Simulation summary

According to DFT-r2SCAN, Nb$_{3}$C$_{2}$P (P6$_{3}$/mmc) has a density of states within about 0.4 eV of the Fermi level of 0.444 states/eV per atom.
According to DFT-r2SCAN, CoNb (P4/mmm) has a density of states within about 0.4 eV of the Fermi level of 1.054 states/eV per atom and a highest zone-centre vibration of the computed cell of 276.8 cm⁻¹.